DFT results

- B1 lanthanum monoselenide, ε_biax = +1.5% in the (001) plane: DFT-PBEsol resistivity times mean free path, ρλ (in the basal plane) 12.38 10⁻¹⁶ Ω m², resistivity times mean free path, ρλ (along c) 11.47 10⁻¹⁶ Ω m², energy relative to the unstrained cell 7.586 meV/atom, mean in-plane stress, positive in tension 2.838 GPa
- B11 TiCu: DFT-PBEsol resistivity times mean free path, ρλ (in the basal plane) 9.405 10⁻¹⁶ Ω m², resistivity times mean free path, ρλ (along c) 13.95 10⁻¹⁶ Ω m²
- calcium subnitride (Ca2N) (#166): DFT-PBEsol resistivity times mean free path, ρλ (in the basal plane) 21.91 10⁻¹⁶ Ω m², resistivity times mean free path, ρλ (along c) 249.2 10⁻¹⁶ Ω m²
- CsCl-type cobalt monoaluminide, ε_biax = -0.5% in the (001) plane: rVV10 resistivity times mean free path, ρλ (in the basal plane) 18.10 10⁻¹⁶ Ω m², resistivity times mean free path, ρλ (along c) 16.11 10⁻¹⁶ Ω m², energy relative to the unstrained cell 0.576 meV/atom, mean in-plane stress, positive in tension -1.470 GPa
- WMoC (P3m1), on the lattice of HfMoC: DFT-r2SCAN resistivity times mean free path, ρλ (in the basal plane) 9.468 10⁻¹⁶ Ω m², resistivity times mean free path, ρλ (along c) 6.439 10⁻¹⁶ Ω m²
- β-elemental tin, -2.4% biaxial strain in (001), no Poisson relaxation: DFT-r2SCAN resistivity times mean free path, ρλ (in the basal plane) 8.304 10⁻¹⁶ Ω m², resistivity times mean free path, ρλ (along c) 9.218 10⁻¹⁶ Ω m²
- gamma-titanium monoaluminide (#123): DFT-r2SCAN resistivity times mean free path, ρλ (in the basal plane) 8.533 10⁻¹⁶ Ω m², resistivity times mean free path, ρλ (along c) 10.71 10⁻¹⁶ Ω m²
- dibarium nitride (Ba2N) (#166), +2.4% biaxial strain in (0001), no Poisson relaxation: DFT-r2SCAN resistivity times mean free path, ρλ (in the basal plane) 29.82 10⁻¹⁶ Ω m², resistivity times mean free path, ρλ (along c) 763.2 10⁻¹⁶ Ω m², energy relative to the unstrained cell 7.938 meV/atom, mean in-plane stress, positive in tension 1.506 GPa
- gamma-MoC (P-6m2): DFT-r2SCAN resistivity times mean free path, ρλ (in the basal plane) 16.18 10⁻¹⁶ Ω m², resistivity times mean free path, ρλ (along c) 20.14 10⁻¹⁶ Ω m²
- Hf2CN (#160): DFT-r2SCAN resistivity times mean free path, ρλ (in the basal plane) 17.19 10⁻¹⁶ Ω m², resistivity times mean free path, ρλ (along c) 15.29 10⁻¹⁶ Ω m²
- Ti2Ag intermetallic (#139): DFT-r2SCAN resistivity times mean free path, ρλ (in the basal plane) 18.06 10⁻¹⁶ Ω m², resistivity times mean free path, ρλ (along c) 10.78 10⁻¹⁶ Ω m²
- L10 AuCu (#123), ε_biax = +1.5% in the (001) plane: DFT-r2SCAN resistivity times mean free path, ρλ (in the basal plane) 7.291 10⁻¹⁶ Ω m², resistivity times mean free path, ρλ (along c) 8.713 10⁻¹⁶ Ω m²